Simulation summary

According to HSE06 hybrid DFT, PtNiSi (P42/mmc) has a softest optical mode frequency at q = 0 (negative if unstable) of 106.7 cm-1. At the GGA-PBEsol level, PbCd4Se5 (I-4) shows a softest optical mode frequency at q = 0 (negative if unstable) of 39.68 cm-1.